Calculated properties

Formula, Space group, System, Method, Remark, Result, lab value
TiLi₅NAs₂, P4/mmm, "Sc_Ti, 1 out of 4", DFT (PBEsol), -, density of states within about 0.4 eV of the Fermi level 0.216 states/eV per atom, -
MgTe (magnesium telluride), I4/mmm, biaxially strained by +1.5% in the (001) plane, DFT (PBE), -, calculated widest gap near the Fermi level 0.351 eV; calculated gap between filled and empty levels 0.351 eV, "unstrained MgTe (zincblende, F-43m): band gap = 3.4 eV (direct, low temperature)"
CuPt-ordered In₂SbAs, R3m, "(11-20) surface plane, 4.4-Å-thick slab", PET-MAD-S 1.6 (machine-learned potential), -, surface energy 0.42 J/m², -
Mg12As6BiP, R-3m, -, DFT (PBEsol), doubtful: the cell and its end members may not have kept one structure, energy of mixing from Mg6As3P and Mg6As3Bi in the R-3m structure 12.89 meV/atom, -
SnGeO₄, P-42₁m, "(100) surface plane, 6.9-Å-thick slab", HSE06@PBE, -, calculated band gap 3.40 eV, -
Cd₂SSe, P3m1, "(11-20) surface plane, 6.4-Å-thick slab", HSE06+D3(BJ), -, calculated band gap 2.77 eV, -
WTe₂ (tungsten telluride), -, two-dimensional crystal, DFT (PBE), -, lattice constant a 3.490 Å; lattice constant b 6.312 Å; height between the outermost atoms 4.179 Å, -
Ge, I4₁/amd, biaxially strained by +0.5% in the (001) plane, DFT (PBEsol), -, density of states within about 0.4 eV of the Fermi level 0.037 states/eV per atom, -